Y2CN2O2 [P-3m1], (11-20) slab, 5.5 Å thick film / optB86b-vdW (remark: doubtful: it includes the strain energy of another functional's geometry) / γ_surf: 1.2 J m-2
BaI2O6 [C2/c], (010) slab, 7.9 Å thick film / sX-LDA / calculated min. direct gap: 4.799 eV
BaMg2As2 [I4/mmm], (100) slab, 8.6 Å thick film / PET-OMat-S (machine-learned potential) / γ_surf: 0.7 J m-2
HT-TiPtGe [Pnma], (010) slab, 5.8 Å thick film / r2SCAN+SOC / electronic density of states near the Fermi level (within about 0.2 eV): 0.861 states/eV per atom
Ga2AlB2P5 [Cm] / PET-OMAD-S+D3(BJ) (machine-learned potential) / shear modulus (VRH average): 66.46 GPa / Young's modulus E in the Hill approximation: 165.8 GPa / ν_VRH: 0.247 / hardness (Vickers, empirical estimate): 10.04 GPa / longitudinal acoustic velocity (polycrystalline average): 7.421 km s⁻¹ / transverse sound velocity vt of the polycrystalline aggregate: 4.300 km s⁻¹
SrAgIn2 [Cmcm], neutral Va(Ag), 32-site supercell / r2SCAN+SOC / electronic density of states near the Fermi level (within about 0.4 eV): 0.387 states/eV per atom
In6GaBi [P4/mmm], Pb(In) (next to 4 Ga and 8 In), 1 of 24 replaced / MS-B86bl / electronic density of states near the Fermi level (within about 0.4 eV): 0.472 states/eV per atom
V3Al [Cmmm], (010) surface, 4.2 Å film / HSE06 / electronic density of states near the Fermi level (within about 0.2 eV): 0.743 states/eV per atom
In3Ga2P4As [I-4m2], Te(As), 1 of 5 replaced / r2SCAN / lattice parameter along the a axis: 4.085 Å / lattice parameter c: 29.18 Å / average bond length at the dopant site (4 nearest neighbors): 2.839 Å / change in average atomic volume: 1.727 %
TiV3Pd8 [C2/m] / HSE06 (remark: doubtful: it includes the strain energy of another functional's geometry) / VPd2–TiPd2 mixing energy (Immm endmembers as reference): 7.965 meV/atom
Pb4S2SeTe [Pmm2], Sb substituting for Te, 1 in 4 / r2SCAN / lattice parameter along the a axis: 4.357 Å / lattice constant b: 6.125 Å / lattice parameter c: 8.865 Å / average bond length at the dopant site (6 nearest neighbors): 3.131 Å / change in average atomic volume: -0.510 %
CsKSe [P4/nmm] / PET-OMat-S (machine-learned potential) / incompressibility: 14 GPa
Si27PC4 [P1], intermediate pair / GFN1-xTB (tight binding) (remark: doubtful: it includes the strain energy of another functional's geometry) / defect–defect interaction energy (negative if attractive): 0.276 eV
HgZn4S3Te2 [R3m] / HSE06 (remark: doubtful: it includes the strain energy of another functional's geometry) / formation enthalpy: -0.6 eV/atom
MgLa2Si2 [P4/mbm], neutral Va(La), 30-site supercell / HSE06 / electronic density of states near the Fermi level (within about 0.4 eV): 0.392 states/eV per atom
Ir3RhSi4 [Pm], neutral Ir interstitial, 32-atom cell / PBEsol (remark: doubtful: a label or description may not fit the structure that was computed) / electronic density of states near the Fermi level (within about 0.4 eV): 0.333 states/eV per atom